DFT results

r²SCAN predicts that the Pd3Si-terminated Fe2P-type Pd2Si(0001) / 7 atomic planes of Ta-terminated rock-salt TaN(111) / Pd3Si-terminated Fe2P-type Pd2Si(0001) junction (layers named in order from the bottom, domain matching 1:4:1 in surface cells, strain within 2.7%, close-packed rows offset in azimuth by 9° then 9° relative to the preceding layer, two leads crystallographically aligned) (remark: this method missed its lab check; an idealized interface; a layer is distorted or partly rebuilt; a lower structure may exist) has a W_adh (lower Pd2Si/TaN interface) of 4.08 J/m2 and a W_adh of the upper Pd2Si on TaN of 4.08 J/m2.
GGA-PBEsol predicts that the Ru(0001)/OsAl(110) junction between hcp Ru and CsCl-type OsAl (listed bottom to top, 10:5 surface-cell match, strain ≤ 2.4%, close-packed rows parallel) (remark: the same calculation in r2SCAN missed its lab check; an idealized interface) has a work of adhesion between the lower Ru and the upper OsAl of 5.16 J/m2.
r²SCAN predicts that the fcc Rh(111) / Ti-terminated C49 TiSi2(010) junction (listed from the bottom up, matched at 12:6 surface cells, strained by up to 1.8%, each crystal's close-packed rows turned from the last one's by 14°) (remark: this method missed its lab check; an idealized interface) has a work of adhesion between the lower Rh and the upper TiSi2 of 4.20 J/m2.